Simulation summary

| compound | symmetry | functional | result | measured |
|---|---|---|---|---|
| Pb₂BO₃Br | P321 | r2SCAN+rVV10 | density 6.46 g/cm³; energy above competing phases -4 meV/atom; cohesive energy 5.01 eV/atom | - |
| BiPd₂BaSb | P4/nmm | r2SCAN | density 8.88 g/cm³; energy above competing phases -12 meV/atom; cohesive energy 3.81 eV/atom; states at Fermi level 0.51 per eV per atom | - |
| Al₂Pt₂Sr | I4/mmm | r2SCAN | density 8.72 g/cm³; cohesive energy 5.01 eV/atom; states at Fermi level 0.525 per eV per atom | - |
| Sn₂PbRh₃ | P6̄2m | r2SCAN | density 10.47 g/cm³; energy above competing phases -29 meV/atom; cohesive energy 4.68 eV/atom; states at Fermi level 0.26 per eV per atom | - |
| K₂PbO₃ (potassium plumbate) | Cmc2₁ | r2SCAN+rVV10 | density 5.09 g/cm³; energy above competing phases 46 meV/atom; cohesive energy 3.67 eV/atom | - |
| Dy₄O₃Cl₆ | P3̄1m | r2SCAN+rVV10 | density 5.30 g/cm³; energy above competing phases 24 meV/atom | - |
| TaCuCl₆ | R3̄ | r2SCAN | density 4.17 g/cm³; energy above competing phases 36 meV/atom | - |
| Ni₂LaGeP | I4mm | r2SCAN+rVV10 | density 7.40 g/cm³; energy above competing phases 32 meV/atom; cohesive energy 5.24 eV/atom; states at Fermi level 0.48 per eV per atom | - |
| Ga₆Sr | P4/mmm | r2SCAN | density 5.75 g/cm³; cohesive energy 2.99 eV/atom; states at Fermi level 0.297 per eV per atom | - |
| TiH | Fm-3m | r2SCAN | density 4.44 g/cm³; energy above competing phases 56 meV/atom; states at Fermi level 0.78 per eV per atom | - |
| NaSbO₃ (sodium antimonate) | R3̄c | r2SCAN | density 5.60 g/cm³; energy above competing phases 61 meV/atom; cohesive energy 4.16 eV/atom | NaSbO3 (brizziite, R-3): density = 4.95 g/cm³ (calculated from X-ray cell) |
| NaGeNS | Pmn2₁ | r2SCAN+rVV10 | density 3.61 g/cm³; energy above competing phases 102 meV/atom; cohesive energy 3.90 eV/atom | - |
| Ca₄O₃ | R3̄m | r2SCAN+rVV10 | density 2.97 g/cm³; energy above competing phases 89 meV/atom; cohesive energy 5.21 eV/atom; states at Fermi level 0.19 per eV per atom | - |
| hexagonal Na3Sb | P63/mmc | r2SCAN+rVV10 | density 2.75 g/cm³; energy above competing phases -84 meV/atom; cohesive energy 2.11 eV/atom | density = 2.67 g/cm³ (hexagonal, calculated density) |
| IrLaC | P4/mmm | r2SCAN+rVV10 | density 9.97 g/cm³; energy above competing phases 52 meV/atom; cohesive energy 7.01 eV/atom; states at Fermi level 0.37 per eV per atom | - |
| Zr₃P₂Te | P6₃/mmc | PBEsol | density 6.50 g/cm³; states at Fermi level 0.58 per eV per atom | - |
| TiSiTe | P4/nmm | r2SCAN+rVV10 | density 5.60 g/cm³; energy above competing phases 7 meV/atom; cohesive energy 4.77 eV/atom; states at Fermi level 0.32 per eV per atom | - |
| KI₂O₅F | Pc | r2SCAN+rVV10 | density 4.02 g/cm³; cohesive energy 3.02 eV/atom | - |
| NaB₂AsO₆ | P3̄1c | r2SCAN | density 3.64 g/cm³; energy above competing phases 34 meV/atom; cohesive energy 5.41 eV/atom | - |
| MgCs₄I₃Br₃ | R3c | r2SCAN | density 3.83 g/cm³; energy above competing phases 38 meV/atom; cohesive energy 2.91 eV/atom | - |
| FePaC₂ | Amm2 | r2SCAN | density 10.53 g/cm³; cohesive energy 6.78 eV/atom; states at Fermi level 0.209 per eV per atom | - |
| LaPbSe | P4/nmm | r2SCAN | density 7.90 g/cm³; cohesive energy 4.57 eV/atom; states at Fermi level 0.512 per eV per atom | - |
| AlCuGeSiAs₄ | I4̄ | r2SCAN | density 4.72 g/cm³; energy above competing phases 2 meV/atom; cohesive energy 3.66 eV/atom | - |
| Mo₃Cs₂Sb₃ | P6̄m2 | r2SCAN+rVV10 | density 5.94 g/cm³; energy above competing phases 51 meV/atom; cohesive energy 3.77 eV/atom; states at Fermi level 0.60 per eV per atom | - |